Simulation summary

ZrVAg₂Ga₄ [P4mm]; r²SCAN (remark: doubtful: the cells may be in different spin or electronic states, so their differences needn't come from the stated change); mean atomic volume: 16.9 Å^3/atom
InAl₅As₆ [R3], neutral As monovacancy (site 1 of 4), 24-atom cell; MS1 (remark: doubtful); computed largest spacing between adjacent energy levels near the Fermi level: 0.690 eV